DFT results

We ran r²SCAN on orthorhombic Sc<sub>2</sub>BiTeO<sub>8</sub> in Cmmm and found that its formation energy is -2.23 eV/atom.
When orthorhombic V<sub>2</sub>TaSnO<sub>8</sub> in Cmmm is calculated with r²SCAN, the Curie temperature is 101 K, the mean field temperature is 217 K, the Curie Weiss temperature is 217 K and the magnon bandwidth is 143 meV.
When tetragonal Al<sub>4</sub>Ag<sub>8</sub>Sc in I4/mmm is calculated with r²SCAN, the volume is 17.2 Å³/atom.
When C4H10CdCl4F6N2 in C2/c is calculated with r2SCAN+rVV10, the gap slope with pressure is 83.1 meV/GPa, the calculated gap slope with log volume is -1.33 eV, the calculated least direct gap slope with log volume is -1.33 eV and the hydrostatic bulk modulus is 16.0 GPa.